First-principles data

r2SCAN+rVV10//rev-vdW-DF2 predicts that H2O(ads) → OH(ads) + H(ads) on Mo(321) at a (CH3)3CN precoverage of 3.0 nm⁻² (slab cell with a surface area of 1.67 nm²) (remark: the same calculation in rev-vdW-DF2 missed its lab check on clean surfaces' barriers; the layer rearranges into a lower form than its reference; the layer has a lower arrangement that the search missed; counts from the reactant's rearranged layer; the top may be too high, as its layer is in a higher form than the reactant's; the search may have missed a lower arrangement of the layer) has an activation barrier from the adsorbed reactant of 0.35 eV. RPBE//rev-vdW-DF2 predicts that the surface reaction CH2NC_ads → CH2_ads + CN_ads on Mo5Si3(110), Si termination has an activation barrier from the adsorbed reactant of 1.40 eV. optB88-vdW//rev-vdW-DF2 predicts that the reaction SiH3Cl* → SiH3* + Cl* on Si-terminated tetragonal MoSi2(112) precovered with 9.7 CO per nm² (1.24 nm² cell) (remark: the same calculation in rev-vdW-DF2 missed its lab check on clean surfaces' barriers; the surface itself rearranges; the layer rearranges into a lower form than its reference; an adsorbed state may be short-lived; the layer has a lower arrangement that the search missed; counts from the reactant's rearranged layer; the top may be too high, as its layer is in a higher form than the reactant's; may include a further rebuilding of the surface; only an estimate, as no saddle converged) has an activation barrier from the adsorbed reactant of 2.06 eV. optB88-vdW//rev-vdW-DF2 gives the reaction Hf(CpH)(NH2)Cl* → Hf(NH2)Cl* + CpH* on Hf/N-terminated HfN(100) (remark: the same calculation in rev-vdW-DF2 missed its lab check; the barrier may be too low, as DFT didn't follow the whole path) an activation barrier from the adsorbed reactant of 1.52 eV. r2SCAN+rVV10//rev-vdW-DF2 predicts that the bond scission of adsorbed RhCl(PF3)2 that gives Rh(PF3)2* and Cl* on rhodium (100) (remark: the same calculation in rev-vdW-DF2 missed its lab check; a bond is so stretched that an adsorbate may be little more than its pieces; it probably has a faster way to split) has an activation barrier from the adsorbed reactant of 0.23 eV. rev-vdW-DF2 predicts that N(CH3)2(ads) → CH3NCH2(ads) + H(ads) on NbSi2(10-12) (Si termination, Si precoverage 13.7 nm⁻²) (slab cell with a surface area of 1.53 nm²) (remark: this method missed its lab check on clean surfaces' barriers; the surface itself rearranges; the layer rearranges into a higher form than its reference, and a lower one may exist; the layer has a lower arrangement that the search missed) has an activation barrier from the adsorbed reactant of 1.22 eV. optB88-vdW//rev-vdW-DF2 predicts that the reaction Al(CH3CH(CH2)CH3)(iPr-amd)* → Al(iPr-amd)* + CH3CH(CH2)CH3* on Al/Cu-terminated θ-CuAl2(101) (iPr-amd: N,N'-diisopropylacetamidinate) (remark: the same calculation in rev-vdW-DF2 missed its lab check) has an activation barrier from the adsorbed reactant of 0.73 eV. rev-vdW-DF2 gives the reaction WO2Cl2* → WO2Cl* + Cl* on Si-terminated tetragonal WSi2(112) precovered with 12.1 O per nm² (1.24 nm² cell) (remark: this method missed its lab check on clean surfaces' barriers; the surface itself rearranges; the layer rearranges into a higher form than its reference, and a lower one may exist; an adsorbed state may be short-lived; it may split as it lands; the saddle has no imaginary mode on a rigid slab; may include a further rebuilding of the surface) an activation barrier from the adsorbed reactant of 1.16 eV. rev-vdW-DF2 predicts that SiH3N(CH3)2(ads) → SiH2N(CH3)2(ads) + H(ads) on Mo3Si(110) (Si termination, Si precoverage 8.9 nm⁻²) (slab cell with a surface area of 1.35 nm²) (remark: this method missed its lab check on clean surfaces' barriers) has an activation barrier from the adsorbed reactant of 0.49 eV and an energy of the transition state relative to the gas-phase reactant of -0.45 eV. RPBE//rev-vdW-DF2 predicts that the SiH2Cl2* → SiHCl2* + H* step on Co/Si-terminated CoSi(100) carrying 1.3 preadsorbed N,N'-diisopropylacetamidinate (iPr-amd) ligands per nm² (1.56 nm² cell, iPr-amd: N,N'-diisopropylacetamidinate) (remark: it may split as it lands) has an activation barrier from the adsorbed reactant of 0.29 eV. rev-vdW-DF2 gives the reaction Al(CH3)3* → Al(CH3)2* + CH3* on Al-terminated RuAl(100) precovered with 11.2 CO per nm² (1.07 nm² cell) (remark: this method missed its lab check on clean surfaces' barriers; it may split as it lands; the surface itself rearranges; the layer rearranges into a higher form than its reference, and a lower one may exist; the path may rise further; only an estimate, as no saddle converged) an activation barrier from the adsorbed reactant of 4.17 eV. rev-vdW-DF2 gives the reaction HCOOH* → COOH* + H* on Ru(0001) precovered with 1.3 DMPD per nm² (1.59 nm² cell, dmpd: 2,4-dimethylpentadienyl) (remark: this method missed its lab check on clean surfaces' barriers; the saddle has no imaginary mode on a rigid slab) an activation barrier from the adsorbed reactant of 0.26 eV and a reverse activation barrier from the separately adsorbed products of 1.04 eV. RPBE//rev-vdW-DF2 gives the reaction Al(C2H5)(dmap)* → Al(dmap)* + C2H5* on Al/Cu-terminated η2-CuAl(001) (axes b < c < a) (dmap: 1-dimethylamino-2-propoxide) an activation barrier from the adsorbed reactant of 0.90 eV. optB88-vdW//rev-vdW-DF2 predicts that the reaction AlH2F* → AlHF* + H* on Al-terminated D023-ZrAl3(110) (remark: the same calculation in rev-vdW-DF2 missed its lab check) has an activation barrier from the adsorbed reactant of 0.28 eV and an energy of the transition state relative to the gas-phase reactant of -1.72 eV. RPBE//rev-vdW-DF2 gives the reaction dmap* → CH3N(CH3)CH2C(CH3)O* + H* on Ni/Si-terminated NiSi(111) precovered with 10.4 O per nm² (1.16 nm² cell, dmap: 1-dimethylamino-2-propoxide) (remark: the surface itself rearranges; the layer rearranges into a lower form than its reference; the layer has a lower arrangement that the search missed; counts from the reactant's rearranged layer; the search may have missed a lower arrangement of the layer; may include a further rebuilding of the surface) an activation barrier from the adsorbed reactant of 1.93 eV. optB88-vdW//rev-vdW-DF2 predicts that the reaction Ir(MeCp)(cod)* → Ir(MeCp)* + cod* on Ir(211) precovered with 7.7 NH per nm² (1.82 nm² cell, cod: 1,5-cyclooctadiene) (remark: the same calculation in rev-vdW-DF2 missed its lab check on clean surfaces' barriers; DFT didn't follow the whole path) has an activation barrier from the adsorbed reactant of 1.46 eV and an energy of the transition state relative to the gas-phase reactant of 0.20 eV. optB88-vdW//rev-vdW-DF2 gives the reaction Pt(CH3)3(Cp)* → Pt(CH3)2(Cp)* + CH3* on Si-terminated PtSi(011) (axes b < a < c) precovered with 3.8 CH3 per nm² (slab cell with a surface area of 1.58 nm²) (remark: the same calculation in rev-vdW-DF2 missed its lab check on clean surfaces' barriers; the saddle is mainly another motion than the bond's breaking) an activation barrier from the adsorbed reactant of 0.84 eV and an energy of the transition state relative to the gas-phase reactant of -0.94 eV. optB88-vdW//rev-vdW-DF2 predicts that the reaction AlH(CH3)2* → AlH(CH3)* + CH3* on Al-terminated Al3Ti(110) precovered with 8.6 Br per nm² (1.4 nm² cell) (remark: the same calculation in rev-vdW-DF2 missed its lab check on clean surfaces' barriers; the surface itself rearranges; the layer rearranges into a lower form than its reference; an adsorbed state may be short-lived; the layer has a lower arrangement that the search missed; the barrier may be far too high, as the path may not begin at the reactant's lowest pose; counts from the reactant's rearranged layer; may include a further rebuilding of the surface; only an estimate, as no saddle converged) has an activation barrier from the adsorbed reactant of 1.45 eV. r2SCAN+rVV10//rev-vdW-DF2 predicts that the reaction Si(CH3)2(OCH(CH2N(CH3)2)(CH3))* → Si(CH3)(OCH(CH2N(CH3)2)(CH3))* + CH3* on Ni(111) (remark: the same calculation in rev-vdW-DF2 missed its lab check) has an activation barrier from the adsorbed reactant of 0.53 eV. rev-vdW-DF2 predicts that CCHCHCHC_ads → CHCHC_ads + CHC_ads on ScSi(010) (Sc/Si-term., c < a < b) (remark: this method missed its lab check; a much lower path may exist) has an activation barrier from the adsorbed reactant of 1.75 eV. r2SCAN+rVV10//rev-vdW-DF2 gives the reaction SiH2Cl2* → SiHCl2* + H* on Si-terminated CoSi2(111) precovered with 2.7 Me-amd per nm² (1.49 nm² cell, Me-amd: N,N'-dimethylacetamidinate) (remark: the same calculation in rev-vdW-DF2 missed its lab check on clean surfaces' barriers; the layer has a lower arrangement that the search missed) an activation barrier from the adsorbed reactant of 0.20 eV. RPBE//rev-vdW-DF2 gives the reaction Ti(CH2)(CH3)Cp2* → Ti(CH3)Cp2* + CH2* on N/Ti-terminated TiN(100) (remark: the barrier may be too low, as DFT didn't follow the whole path; the top lies below the separated reactants or products) an activation barrier from the adsorbed reactant of 1.00 eV. rev-vdW-DF2 predicts that the bond scission of adsorbed CH2CHCHC that gives CHCHCHC* and H* on platinum (111) (remark: this method missed its lab check) has an activation barrier from the adsorbed reactant of 0.90 eV. r2SCAN+rVV10//rev-vdW-DF2 gives the reaction CCHCHC* → CHCHC* + C* on Al-terminated Ni2Al3(10-11) (remark: the same calculation in rev-vdW-DF2 missed its lab check) an activation barrier from the adsorbed reactant of 1.59 eV. optB88-vdW//rev-vdW-DF2 predicts that the reaction CH3C(CH2)N* → CH2C(CH2)N* + H* on Al-terminated NiAl(100) (remark: the same calculation in rev-vdW-DF2 missed its lab check) has an activation barrier from the adsorbed reactant of 0.84 eV. rev-vdW-DF2 predicts that the decomposition of CH2CHCCH* into CH2CHCC* and H* over Si/Ti-terminated TiSi2(131) in the C54 phase (lattice constants ordered a < b < c) (remark: this method missed its lab check) has an activation barrier from the adsorbed reactant of 1.12 eV and an energy of the transition state relative to the gas-phase reactant of -2.43 eV.